## antipolar orthorhombic (Pbca) HfO2 with S on 3.12% of the anion sites, supercell of Hf₃₂O₆₂S₂, σ_ij = 0 for all components
r2SCAN results
remark: not checked against measurements
minimum pseudocubic lattice parameter: 5.034 Å
intermediate pseudocubic lattice parameter: 5.088 Å
longest pseudocubic lattice constant: 5.270 Å

## BiSbTe₃ (No. 10), lead substituting for bismuth, ordered alloy
HSE06 results
minimum Pb–Te interatomic distance in charge state -1: 3.14 Å
distance of the Pb atom from the lattice site, charge -1: 0.04 Å

## C on O's site near the interface of amorphous Al2O3 on β-Ga2O3(-201), at a depth of 3.4 Å inside the β-Ga₂O₃, measured from interface 1
HSE06 results
remark: one site in one model; includes a wider rearrangement of the stack; an unsure charge correction; its depth differs with its charge; this method missed its lab check
Fermi-level position of the +4/+2 charge-state crossover above the β-Ga₂O₃ VBM: 2.85 eV

## Al₂La (No. 227), antisite disorder, S_LRO = 0.76, versus 1 for the ordered crystal and 0 for random site occupancy
r2SCAN on PBEsol geometries results
remark: from only two cells; the lattice partly rebuilt itself on relaxing
approximate percentage of the projected density of states at E_F on La atoms: 76 %
approximate percentage of the projected density of states at E_F on Al atoms: 24 %

## bcc Nb, pair made of a tin substitutional and the vacancy, lowest-energy state along the hop path
r2SCAN results
remark: a rival form or path lies close; the same calculation in PBEsol missed its lab check
minimum principal component of the elastic dipole tensor (positive = expansive): -7.6 eV
intermediate principal elastic dipole component (sign convention: positive = expansive): -4.3 eV
maximum eigenvalue of the elastic dipole tensor P_ij (positive = expansive): -4.3 eV

## monoclinic Ga₂O₃, pair made of indium substituting for gallium and an oxygen vacancy, charge +1, spin 1/2, on the Ga site with 4 O at a mean 1.84 Å and the O site with 3 Ga at a mean 1.91 Å, about Cs symmetry, nucleus: O with 3 Ga at 1.84 to 1.97 Å, 3.05 Å from the atom with the most spin, mean of 2 alike
PBEsol on HSE06 geometries results
remark: this charge is never the stable one
isotropic ¹⁷O HFCC: -17.9 MHz
A_dip(¹⁷O) (A∥ = A_iso + 2A_dip): -3.68 MHz
eQV_zz/h at the ¹⁷O nucleus: 4.02 MHz
spin density integrated over the atom's Voronoi cell: 0.032 electrons

## dissociation of adsorbed SiCl₂ into adsorbed SiCl and Cl on Co/Si-terminated CoSi(100) with 10.2 preadsorbed O atoms per nm², slab cell with a surface area of 1.17 nm²
harmonic transition-state theory on optB88-vdW//rev-vdW-DF2 results
remark: the same calculation in rev-vdW-DF2 missed its lab check on clean surfaces' barriers; the surface itself rearranges; the layer rearranges into a lower form than its reference; an adsorbed state may be short-lived; the saddle has no imaginary mode on a rigid slab; counts from the reactant's rearranged layer; may include a further rebuilding of the surface
log10 of the backward rate constant in site⁻¹ s⁻¹ at 300 °C and unit coverages: 11.1

## amorphous SiO₂ with a surface OH density of 4.1 nm⁻², reaction (O)2Si(OEt)2* + H2O → (O)2Si(OH)(OEt)* + EtOH (co-reactant's ligand exchange; following O-H* + Si(OEt)4 → O-Si(OEt)3* + EtOH and then O-H* + O-Si(OEt)3* → (O)2Si(OEt)2* + EtOH; the grafted Si is bonded to two O of the surface), A_cell = 1.45 nm²
r2SCAN+rVV10 results
remark: one patch of a glass that a learned potential made
vacuum-referenced highest occupied level of the unreacted slab: -7.51 eV
energy of the slab's lowest unoccupied state relative to the vacuum level before reaction: -1.52 eV
vacuum-aligned highest occupied eigenvalue of the slab in the final state without any gas-phase product: -7.55 eV
slab LUMO energy relative to vacuum after the reaction step (any gaseous product removed): -1.98 eV

## Fe(C₅H₇O₂)₂(H₂O)₂⁺ (aq), octahedral, sextet, ligand bound by 4 carbonyl O; ligand, in any protonation state: acetylacetonate
B3LYP-D4/C-PCM with no outer waters results
shortest bond length from Fe to the ligand's carbonyl O: 1.963 Å
longest bond length from Fe to the ligand's carbonyl O: 1.990 Å
shortest Fe–OH2 bond length: 2.147 Å
longest Fe–water bond distance: 2.159 Å

## Cu (Fm-3m), Al-Co pair (Al on Cu's site and Co on Cu's site), 108-site supercell, 4.38 Å apart, on lattice sites 4.37 Å apart, sharing 2 host neighbours
RPBE on rescaled r2SCAN geometries results
remark: the same calculation in r2SCAN missed its lab check on indium's pairs in Cu and Ag
binding energy E_b (positive values indicate an attractive interaction): 0.027 eV

## cyclo[CCHCH(O)CHCH]* → CHCCHCHCHO* on Pt(111)
rev-vdW-DF2 results
remark: this method missed its lab check
activation energy (E_a) relative to the adsorbed reactant state: 0.82 eV

## periodic bulk crystal of PbF₂ (Fm-3m), etch reaction PbF2(s) + NH3(g) → PbF2(NH3)(g)
RPBE//r2SCAN+rVV10 results
remark: only r2SCAN+rVV10 has a lab check's verdict
overall reaction energy per removed atom: 0.76 eV

## amorphous In-Zn oxide (In:Zn = 2:1), O atom (neighbours Zn at 1.96 Å (which has 4 O), In at 2.18 Å (5 O), In at 2.19 Å (6 O), In at 2.20 Å (5 O); 2.42 Å from the defect) at an O vacancy (charge +2; the missing O was bonded to 2 In and 2 Zn; nearest metals Zn at 2.1 Å, In at 2.4 Å, Zn at 2.5 Å, In at 2.7 Å and In at 3.2 Å)
r2SCAN with half a core hole results
remark: such values missed their lab check; a learned potential made the glass
O K-edge XANES onset shift (same atom, with defect minus without): -0.54 eV
O K-edge absorption centroid shift relative to the same atom without the defect: -0.12 eV

## monoclinic ZrO₂, pair made of calcium substituting for zirconium and an oxygen vacancy, charge +1, spin 1/2, on the O site with 3 Zr at a mean 2.09 Å, about C1 symmetry, nucleus: O with 2 Zr at 1.98 to 2.08 Å and 1 Ca at 2.27 Å, 2.83 Å from the atom with the most spin
PBEsol on HSE06 geometries results
remark: this charge is never the stable one
isotropic ¹⁷O HFCC: -5.11 MHz
A_dip(¹⁷O) (A∥ = A_iso + 2A_dip): -10.7 MHz
eQV_zz/h at the ¹⁷O nucleus: 1.58 MHz
spin density integrated over the atom's Voronoi cell: 0.069 electrons

## w-AlN, pair made of carbon substituting for nitrogen and oxygen substituting for nitrogen, charge +1, spin 1/2, about C1 symmetry, nucleus: O with 4 Al at 1.93 to 1.96 Å, part of the defect, 3.13 Å from the atom with the most spin
DD-PBE0 on HSE06 geometries results
remark: the sign means little, as η is near 1
eQV_zz/h at the ¹⁷O nucleus: -0.47 MHz

## hydroxyl-terminated α-Al₂O₃(0001) at a bridging OH coverage of 15.3 nm⁻², Zr atom (in Cl2Zr; bonded to 2 Cl, and to 3 O of the surface) of the adsorbed product of the step O-H* + O-ZrCl3* → (O)2ZrCl2* + HCl (earlier: ZrCl4 binds at O-H and loses Cl as HCl), coverage = 0.73/nm2
HSE06 ΔSCF on r2SCAN+rVV10 geometries results
remark: not checked against measurements; the product may have lower forms; less sure for a transition metal in a compound
shift in Zr 3d5/2 core ionisation energy relative to zirconium attached to 4 Cl in ZrCl₄ gas: -3.40 eV

## gas-phase ligand exchange Ti(N(CH3)2)2Cl2 + SiH2Cl2 → Ti(N(CH3)2)Cl3 + SiH2ClN(CH3)2
ωB97M-V//ωB97X-D3(BJ) results
remark: not checked against measurements; a lower saddle may exist
relative enthalpy ΔH of the singlet TS in step 1 of 2 at 298 K (separated reactants as zero): 11.2 kJ mol⁻¹

## lone H₂ molecule on free-standing 2D 1H-MoSe₂ with one Se vacancy in its upper atomic plane, in the upper-side physisorption well
r2SCAN+rVV10 results
remark: the molecule can also react with the sheet
height of its centre of mass above the sheet's mid-plane: 3.84 Å
lateral dist. from CoM to defect center: 0.02 Å
tilt angle of the molecular axis from the sheet normal: 4 °
net Bader charge on the molecule: -0.01 e
minimum molecule–sheet distance d(H_mol–Mo_sheet): 3.88 Å
minimum molecule–sheet distance d(H_mol–Se_sheet): 3.60 Å

## amorphous phase of In-Ga-Zn-O with 5:1:6 cation stoichiometry, O atom (bonded to 2 In and 3 Zn; 2.71 Å from the defect) at an O vacancy holding one H (charge +1; as H on metal; the missing O was bonded to 1 In and 2 Zn; nearest metals Zn at 1.9 Å, Zn at 2.0 Å, In at 2.3 Å, Zn at 2.8 Å and Zn at 3.1 Å)
r2SCAN results
remark: not checked against measurements; a learned potential made the glass; includes a lasting rearrangement of the glass; without the cell's charged background, about 0.2 eV higher per unit of positive charge; with the core hole its sign may differ
initial-state chemical shift of the O 1s binding energy from its mean in the defect-free film: 0.22 eV
initial-state contribution to the O 1s binding energy shift, referenced to the same atom with no defect present: 0.15 eV

## MoSi₂ (No. 139), diffusion of interstitial iridium
r2SCAN results
Bader charge of Ir in the lowest-energy configuration: -3.18 e
local magnetic moment on Ir in the most stable configuration: 0 μB
defect-induced volume change upon relaxation, lowest-energy state: 28.4 Å3
closest Ir-Si contact in the lowest-energy structure: 2.17 Å
closest Ir-Mo contact in the lowest-energy structure: 2.68 Å

## O_i near the a-HfO₂/a-In₂O₃ interface, a-In₂O₃ side, 6.8 Å from interface 1, nearest neighbors 1 In and 2 O (q = +2), 4 In (q = -2)
HSE06 results
remark: one site in one model; its depth differs with its charge
total spin moment in charge state +2: 0.00 μB
length of the shortest bond formed by the O atom, with O, in the +2 charge state: 1.394 Å
IAO charge of the O atom, charge state +2: 0.01 e

## atomic N adsorbed on Mo(110) precovered with 1.1 PhMe per nm², slab cell with a surface area of 1.75 nm²
optB88-vdW//rev-vdW-DF2 results
remark: the same calculation in rev-vdW-DF2 missed its lab check on clean surfaces
ΔE_form (ref. NH₃(g) and H₂(g)): -1.05 eV

## O-vacancy diffusion along the (110) twin boundary in m-HfO₂, with charge +2
HSE06 results
remark: the same calculation in r2SCAN missed its lab check; no finite-size charge correction
migration energy barrier in the [001] direction: 0.83 eV
migration energy barrier for the in-plane direction perpendicular to [001]: 0.87 eV
minimum migration barrier over directions, relative to the bulk value: -0.01 eV

## NH₂/NH-terminated β-Si₃N₄(0001) (6.0 and 6.0 nm⁻², respectively), reaction N-H* + N-Ta(NMe2)4* → (N)2Ta(NMe2)3* + HNMe2 (later ligand exchange; following N-H* + Ta(NMe2)5 → N-Ta(NMe2)4* + HNMe2; the grafted Ta is bonded to one NH of the surface), A_cell = 1.50 nm²
transition-state theory on r2SCAN+rVV10 results
remark: this method missed its lab check on barriers; may be largely strain
lg(k/s⁻¹) for passage through the transition state at 100 °C: -5.3
lg(k/s⁻¹) for passage through the transition state at 200 °C: -1.5
lg(k/s⁻¹) for passage through the transition state at 300 °C: 1.0
lg(k/s⁻¹) for passage through the transition state at 400 °C: 2.8

## NbB₂ (No. 191), rhodium substituting for boron
PBEsol on r2SCAN geometries results
remark: not checked against measurements
defect formation energy of dissolved Rh, chemical potentials fixed by bulk Rh and bulk B: 1.88 eV

## BAs (F-43m) with Cd on 6.25% of the B sites (2.3×10²¹ cm⁻³), periodic array of neutral dopants, at the undoped r2SCAN lattice, no spin-orbit coupling
TASK on r2SCAN geometries results
remark: not checked against measurements
valence band maximum minus Fermi energy for the pristine crystal with an equal number of holes in the rigid-band picture: 0.669 eV
DOS at the Fermi level in the rigid-band approximation (undoped host, same hole density): 5.8e+21 per eV per cm³

## tetragonal SrTiO3 (I4/mcm), Cu on Ti's site, net spin 1 μB at charge +2 and 0 μB at charge +1
DD-r2SCAN results
remark: a lower electronic state was found; depends on the cell's size; may include a distortion of the host itself; from an extrapolated curve; such barriers missed their lab check, and real ones can be far lower
Marcus electron-capture barrier, q = +2: 0.61 eV
classical barrier for hole capture at charge state +1 (configuration-coordinate diagram): 0.06 eV
Marcus barrier for hole capture in charge state +1: 0.08 eV

## rutile TiO₂, chlorine interstitial, under the most favourable growth conditions for the dopant, Δμ_Cl = -1.2 eV relative to the elemental phase
r2SCAN with HSE06 band edges results
remark: a lower state may be missing; not checked against measurements
formation energy in the +4 charge state with the Fermi level at the valence band maximum: 0.38 eV
formation energy in the +3 charge state with the Fermi level at the valence band maximum: 1.20 eV

## H-terminated Si(001)-(2×1) under +3.0% in-plane strain, neutral Bi atom on Si's site, in-plane supercell area 2.51 nm²
r2SCAN+rVV10 results
mean Bi–host bond length ⟨d⟩ at a site in the outermost atomic layer: 2.71 Å
mean Bi–host bond distance with Bi in the 2nd atomic layer: 2.73 Å
d̄(Bi–host), third layer, inter-row site: 2.70 Å
mean bismuth–host bond length in the third atomic layer under a dimer row: 2.65 Å
mean bismuth–host bond length in the fourth atomic layer between the dimer rows: 2.68 Å
mean Bi–host bond length in the fourth atomic layer (under a dimer row): 2.62 Å

## scission of AlH(CH₃)₂* into AlH(CH₃)* and CH₃* on Al-terminated θ CuAl₂ (001), precovered with 2.2 1-(dimethylamino)-2-propanolate per nm², 1.83 nm² cell, dmap: 1-dimethylamino-2-propoxide
r2SCAN+rVV10//rev-vdW-DF2 results
remark: the same calculation in rev-vdW-DF2 missed its lab check on clean surfaces' barriers; the surface itself rearranges; the layer rearranges into a higher form than its reference, and a lower one may exist; it binds differently on the clean surface; the clean surface's cell may differ in width
ΔE_a,app (covered − clean), with gas-phase reference states: 0.90 eV

## Ge(111) with a monolayer of H (one on each outermost Ge atom), etch step (*Ge)Ge(OH)3 + HF(g) → *GeH + GeF(OH)3(g) (HF breaking the last Ge-Ge back bond; once the site has reacted with 2 H2O), A_cell = 1.25 nm²
transition-state theory on r2SCAN+rVV10 results
remark: this method missed its lab check on barriers
log10 of the elementary-step rate per free surface site in s⁻¹ from the gas at p = 1 Torr and T = 25 °C: -18.4
log10 of the elementary-step rate per free surface site in s⁻¹ from the gas at p = 1 Torr and T = 250 °C: -9.5
log10 of the elementary-step rate per free surface site in s⁻¹ from the gas at p = 1 Torr and T = 600 °C: -4.6
log10 of the elementary-step rate constant in s⁻¹ from the adsorbed state at T = 25 °C: -17.0
log10 of the elementary-step rate constant in s⁻¹ from the adsorbed state at T = 250 °C: -4.4
log10 of the elementary-step rate constant in s⁻¹ from the adsorbed state at T = 600 °C: 2.4

## aqueous-phase scission of the silicon–oxygen bond in Si(OH)₃-OSi(OH)₂F (a molecular model for SiO₂) by the F⁻ ion, associative pathway, 3 additional explicit waters, etchant concentration 1 mol/L
PBE0-D3(BJ)/SMD//B3LYP-D4 results
remark: this method missed its lab check
ΔG of the reactant complex vs. separated reactants (25 °C): -14.0 kJ mol⁻¹
Gibbs free energy change at 25 °C from the separated reactants to transition state 1 (Si-F bond-forming step): 30.1 kJ mol⁻¹
ΔG_IM relative to the sum of the isolated reactants (adduct intermediate, T = 25 °C): 6.9 kJ mol⁻¹
free energy of the second transition state (Si–O bond breaking) relative to the isolated reactants at 25 °C: 41.4 kJ mol⁻¹
free energy of the product complex with respect to the isolated reactants at 25 °C: 12.2 kJ mol⁻¹